DFT results

RPBE on r²SCAN geometries predicts that slip by 1/6[-1-12] on (111) in TiN (Fm-3m) (remark: not checked against measurements) has an unstable stacking fault energy γ_usf with relaxation only normal to the slip plane of 1452 mJ/m² and a generalized stacking fault energy (GSFE) at the end of the slip path, relaxed only normal to the fault plane of 950 mJ/m².
HSE06 on r²SCAN geometries gives glide on (001) with slip vector 1/2[110] in ZnSe (F-43m) (d = 1.42 Å between the atomic planes on either side of the cut) (remark: not checked against measurements) an unstable stacking fault energy γ_usf with relaxation only normal to the slip plane of 1696 mJ/m².
PBEsol on r²SCAN geometries predicts that glide on (001) with slip vector 1/2[110] in NiSi2 (Fm-3m) (d = 1.35 Å between the atomic planes on either side of the cut) (remark: not checked against measurements) has an unstable stacking fault energy γ_usf with relaxation only normal to the slip plane of 1925 mJ/m².
r²SCAN gives glide on (10-10) with slip vector 1/3[-12-10] in BN (P6_3mc) (short-spacing cut, adjacent atomic layers separated by 0.73 Å) (remark: not checked against measurements) an unstable stacking fault energy γ_usf with relaxation only normal to the slip plane of 4549 mJ/m², a u_max/u_slip on the γ-line, with relaxation only perpendicular to the slip plane of 0.46 and an ideal shear strength (atoms relaxed only normal to the slip plane) of 90.95 GPa.
r²SCAN predicts that glide on (111) with slip vector 1/6[11-2] in BP (F-43m) (glide-set plane neighbouring an intrinsic fault, as for twin growth) (remark: not checked against measurements) has an unstable stacking fault energy γ_usf relative to the perfect crystal, relaxed only along the fault normal of 2930 mJ/m², a u_max/u_slip on the γ-line, with relaxation only perpendicular to the slip plane of 0.5, an ideal shear strength (atoms relaxed only normal to the slip plane) of 52.66 GPa and a generalized stacking fault energy (GSFE) at the end of the slip path, referenced to the perfect crystal, relaxed only normal to the fault plane of 44.9 mJ/m².
LDA on r²SCAN geometries gives glide on (0001) with slip vector 1/3[2-1-10] in SiC (P6_3mc) (shuffle-set slip) (remark: not checked against measurements) an unstable stacking fault energy γ_usf with relaxation only normal to the slip plane of 3977 mJ/m².
LDA on r²SCAN geometries gives slip by 1/2[1-10] on (111) in AlSb (F-43m) (in the shuffle set, with 10×10²⁰ free electrons per cm³) (remark: not checked against measurements) an unstable stacking fault energy γ_usf with in-plane relaxation also allowed of 500 mJ/m².
r²SCAN gives slip by 1/3[-12-10] on (10-10) in InN (P63mc) (between atomic planes 2.05 Å apart, with 2×10²⁰ free electrons per cm³) (remark: not checked against measurements) an unstable stacking fault energy γ_usf with relaxation only normal to the slip plane of 1495 mJ/m², a u_max/u_slip on the γ-line, with relaxation only perpendicular to the slip plane of 0.5 and an ideal shear strength (atoms relaxed only normal to the slip plane) of 13.83 GPa.
r²SCAN gives glide on (110) with slip vector 1/2[1-10] in BAs (F-43m) (remark: not checked against measurements) an unstable stacking fault energy γ_usf with relaxation only normal to the slip plane of 3908 mJ/m², a u_max/u_slip on the γ-line, with relaxation only perpendicular to the slip plane of 0.5 and an ideal shear strength (atoms relaxed only normal to the slip plane) of 39.95 GPa.
r²SCAN gives glide on (110) with slip vector 1/2[1-11] in AlNi (Pm-3m) (3% tensile strain normal to the plane, including the work done against the constant normal stress) (remark: not checked against measurements) an unstable stacking fault energy γ_usf with relaxation only normal to the slip plane of 788 mJ/m², a u_max/u_slip on the γ-line, with relaxation only perpendicular to the slip plane of 0.6, an ideal shear strength (atoms relaxed only normal to the slip plane) of 8.85 GPa and a generalized stacking fault energy (GSFE) at the end of the slip path, relaxed only normal to the fault plane of 669 mJ/m².
RPBE on r²SCAN geometries gives glide on (10-10) with slip vector 1/3[-12-10] in Ru (P6_3/mmc) (3% tensile strain normal to the plane, including the work done against the constant normal stress) (remark: not checked against measurements) an unstable stacking fault energy γ_usf with relaxation only normal to the slip plane of 766 mJ/m².
r²SCAN gives glide on (111) with slip vector 1/2[1-10] in Ge (Fd-3m) (on the shuffle plane, electron density ne = 2×10²⁰ /cm³ (free carriers)) (remark: not checked against measurements) an unstable stacking fault energy γ_usf with in-plane relaxation also allowed of 1369 mJ/m² and a u_max/u_slip on the γ-line, relaxed both normal to the plane and sideways of 0.5.
r²SCAN predicts that slip by 1/2[110] on (001) in CdTe (F-43m) (between atomic planes 1.64 Å apart) (remark: not checked against measurements) has an unstable stacking fault energy γ_usf with relaxation only normal to the slip plane of 1015 mJ/m², a u_max/u_slip on the γ-line, with relaxation only perpendicular to the slip plane of 0.5 and an ideal shear strength (atoms relaxed only normal to the slip plane) of 7.78 GPa.
LDA on r²SCAN geometries gives glide on (110) with slip vector 1/2[1-10] in BeSe (F-43m) (remark: not checked against measurements) an unstable stacking fault energy γ_usf with relaxation only normal to the slip plane of 1767 mJ/m².
RPBE on r²SCAN geometries gives glide on (011) with slip vector 1/2[1-11] in Al2Cu (I4/mcm) (d = 1.19 Å between the atomic planes on either side of the cut) (remark: not checked against measurements) an unstable stacking fault energy γ_usf with relaxation only normal to the slip plane of 792 mJ/m².
r²SCAN gives glide on (110) with slip vector 1/2[1-10] in ZnTe (F-43m) (remark: not checked against measurements) an unstable stacking fault energy γ_usf with in-plane relaxation also allowed of 610 mJ/m² and a u_max/u_slip on the γ-line, relaxed both normal to the plane and sideways of 0.5.